Computed values

trigonal Sc2Ir3Zn in P-3m1 / PET-OMat-S (machine-learned potential) / lowest optical phonon at the zone centre (negative if imaginary) 98.82 cm⁻¹
Sc2GaN3 in Immm, -1.2% biaxial strain in the (001) plane / HSE06 / calculated band gap 1.89 eV
trigonal Se in P3_121, strained +1.12% in shear between [0001] and [1-100] / r²SCAN+D3(BJ) (remark: doubtful: two programs disagree under rev-vdW-DF2) / mean distance to the nearest neighbour 2.383 Å / shortest distance from Se to its first shell of neighbours 2.383 Å / longest distance from Se to its first shell of neighbours 2.384 Å
rhombohedral Al6Pb5 in R-3c / r2SCAN / formation energy 0.29 eV per atom
trigonal B6Sb5P in P31m / r²SCAN+D3(BJ) (remark: doubtful) / static dielectric constant 11.0
tetragonal In4As2PSb in I-4 / GFN1-xTB (tight binding) (remark: without LO-TO splitting) / highest zone-center phonon frequency 317 cm⁻¹
ZrNbCB in P4/mmm / PBEsol / resistivity times mean free path, ρλ (mean over directions) 22.87 10⁻¹⁶ Ω m² / resistivity times mean free path, ρλ (in the basal plane) 24.61 10⁻¹⁶ Ω m² / resistivity times mean free path, ρλ (along c) 20.04 10⁻¹⁶ Ω m² / Poisson's ratio (Hill average) 0.231 / longitudinal speed of sound in a polycrystal 7.990 km/s / transverse speed of sound in a polycrystal 4.727 km/s
CaZn3SeTe3 in R3m, +1.6% biaxial strain in the (0001) plane, other dimensions held / PBEsol (remark: doubtful) / mean electronic relative permittivity 7.573 / long-wavelength refractive index (mean over directions) 2.752
hexagonal TiCuGe in P-62m / HSE12+SOC / calculated band gap 0.00 eV
tetragonal Nb2Pt in I4/mcm, under biaxial strain of -0.8% in the (001) plane / PET-MAD-S 1.6 (machine-learned potential) / volume 17.6 Å³ per atom
orthorhombic Cu2SnS3 in Imm2 / r2SCAN / lowest optical phonon at the zone centre (negative if imaginary) 65.19 cm⁻¹
monoclinic Be2ZnCdSe4 in Pc / SevenNet-0 (machine-learned potential) / formation energy -0.71 eV per atom
tetragonal B2NP in P-4m2, under biaxial strain of +3% in the (110) plane / HSE06 / calculated band gap 1.77 eV
B1 ZrC / AM05 / density of states within about 0.2 eV of the Fermi level 0.154 states/eV per atom / mean Fermi velocity 5.580 10⁵ m/s
rhombohedral Mg3HgS2Se2 in R3m / r2SCAN / hole mass (harmonic mean over directions) 0.449 m_e
trigonal Si5Sn in P3m1 / HSE06 / formation energy 0.11 eV per atom
tetragonal Rb2NaLiSe2 in P-4m2 / GW (G0W0@r²SCAN) / calculated smallest direct gap 4.146 eV
trigonal GeTiS2Se2 in P3m1 / r²SCAN+rVV10 / formation energy -0.85 eV per atom
Zr3Ru in Immm / PET-MAD-S 1.6 (machine-learned potential) / formation energy -0.33 eV per atom
trigonal Rb2LiAlF6 in P-3m1, -3% biaxial strain parallel to (11-20), zero out-of-plane strain / PBEsol / energy relative to the unstrained cell 6.493 meV/atom / mean in-plane stress, positive in tension -2.587 GPa
rhombohedral LuHBr in R-3m, in the LuHCl lattice / r²SCAN+D3(BJ) / lowest optical phonon at the zone centre (negative if imaginary) 65.02 cm⁻¹
monoclinic InSbS4 in P2/m, uniaxial strain ε = -1% along [010] / rVV10 (remark: without LO-TO splitting) / highest zone-center phonon frequency 313 cm⁻¹
tetragonal TaTiW3 in I4mm / PBEsol / density of states within about 0.2 eV of the Fermi level 0.882 states/eV per atom / shear modulus (Hill average) 81.63 GPa / Young's modulus (Hill average) 220.2 GPa / elastic constant C11 379.8 GPa / elastic constant C12 166.9 GPa / elastic constant C13 184.2 GPa
triclinic Zn3HgW2O8 in P1, uniaxial strain ε = -1.2% along [001] / PET-MAD-S 1.6 (machine-learned potential) / energy relative to the unstrained cell 0.319 meV/atom / uniaxial stress, positive in tension -0.593 GPa
monoclinic CuCdAlS3 in Cm, under biaxial strain of +1% in the (001) plane / HSE06 / lattice constant a 13.00 Å / lattice constant b 3.889 Å / lattice constant c 5.501 Å / density 3.955 g/cm³ / mean distance to the nearest neighbour 2.309 Å / shortest distance from Cd to its first shell of neighbours 2.513 Å
tetragonal TiGe3 in I4/mmm / PBEsol (remark: doubtful: the cell is unstable against strain in DFT) / elastic constant C11 117.9 GPa / elastic constant C12 139.6 GPa / elastic constant C13 62.41 GPa / elastic constant C33 129.3 GPa / elastic constant C44 -20.99 GPa
hexagonal GaAl2N3 in P6_3mc, at 8 GPa / r2SCAN / lattice constant a 3.096 Å / lattice constant c 14.98 Å / density 4.427 g/cm³ / mean distance to the nearest neighbour 1.878 Å / shortest distance from Al to its first shell of neighbours 1.871 Å / longest distance from Al to its first shell of neighbours 1.877 Å
trigonal Li2ZrF6 / PBEsol (remark: without LO-TO splitting) / highest zone-center phonon frequency 571 cm⁻¹
trigonal HfWN in P31m / PBEsol / bulk modulus 278 GPa
cubic Mo6CuAl in Pm-3 / r2SCAN / density 9.290 g/cm³ / mean distance to the nearest neighbour 2.517 Å / lattice constant a 4.920 Å / mean distance from the Cu site to its 12 nearest neighbours 2.755 Å
orthorhombic AlB3P2Sb2 in Cmm2, at 3 GPa / r²SCAN+SOC / density of states within about 0.2 eV of the Fermi level 0.019 states/eV per atom
tetragonal Cd4S3Se in I4/mmm, uniaxial strain ε = -2% along [100] / HISS / volume 20.6 Å³ per atom